Calculated properties

1. CoIrRu [P3m1, No. 156], pressurized to 12 GPa: PBEsol+DMFT theoretical VBM–CBM gap 0.00 eV